* Ca2Pd3 [P4/mbm], (100) surface, 7.0 Å film: r2SCAN meta-GGA mean distance to the nearest neighbour 2.724 Å, distance between the film's outermost nuclei 5.667 Å, shortest distance between two atoms 2.620 Å